{"compound": "Pb3S2Se", "space_group": "C2/c", "system": "under biaxial strain of -0.8% in the (001) plane", "method": "PET-OMat-S (machine-learned potential)", "remark": "without LO-TO splitting", "highest phonon wavenumber at q = 0 (without LO–TO splitting) [1/cm]": 203}
{"compound": "Pd4Pt4Ag", "space_group": "I4/mmm", "method": "SevenNet-l3i5 (machine-learned potential)", "atomic volume [Å^3/atom]": 15.8}
{"compound": "MoPt2Au2", "space_group": "P-3m1", "system": "ε_[1-100] = -1%, uniaxial", "method": "r2SCAN", "remark": "without LO-TO splitting", "highest phonon wavenumber at q = 0 (without LO–TO splitting) [1/cm]": 231}
{"compound": "PbGe2Br6", "space_group": "C2/m", "method": "PBEsol", "remark": "doubtful: two programs disagree under PBEsol", "atomic volume [Å^3/atom]": 43.4}